Simulation summary

PET-OMAD-S (machine-learned potential) run on AgSi₂Bi₃ (space group Cc) finished: polycrystalline shear modulus in the Voigt-Reuss-Hill approximation = 12.07 GPa, modulus of elasticity (Hill average) = 33.14 GPa, maximum zone-centre phonon frequency ω_max of the modelled cell = 300.9 cm^-1, VRH Poisson's ratio = 0.373, longitudinal wave velocity of the polycrystalline aggregate = 2.912 km/s, aggregate shear-wave velocity V_S = 1.312 km/s
rMS-RPBEl run on K₂AgAuC₄ (space group Pmmm) finished: m_e* = 0.36 mₑ
HSE run on HgZnS₂ (space group Pna2₁), (010) face, 4.0 Å film finished: conduction band minimum below the vacuum level = 3.5 eV
PET-OMat-S (machine-learned potential) run on Ga6AlP5As2 (space group Cm), neutral P vacancy (site 5 of 5), 42-atom cell, from the pure elements finished: formation energy E_f = 3.5 eV
rVV10 run on PbSnS₂ (space group P3m1), Au-for-Pb substitution (Au_Pb), 1 in 9 finished: electronic density of states near the Fermi level (within about 0.4 eV) = 0.202 states/eV per atom
HSEsol run on ScRuPb₂O₆ (space group P2₁/c), neutral antisite Pb on the Sc sublattice (Pb_Sc), 40-atom cell (remark: not the ground state) finished: total magnetic moment per cell = 11 μ_B, largest local spin magnetic moment μ_spin = 1.656 μ_B
PET-OMAD-S (machine-learned potential) run on Pt₅Ag₆ (space group C2/m) finished: polycrystalline shear modulus in the Voigt-Reuss-Hill approximation = 51.71 GPa, modulus of elasticity (Hill average) = 140.7 GPa, VRH Poisson's ratio = 0.361, longitudinal wave velocity of the polycrystalline aggregate = 3.912 km/s, aggregate shear-wave velocity V_S = 1.826 km/s, elastic-constant Debye temperature T_D = 244.0 K
MS1 run on Rb₂TeAt₆ (space group I4/m), (101) face, 6.7 Å film (remark: doubtful: it includes the strain energy of another functional's geometry) finished: surface formation energy = 0.1 J/m2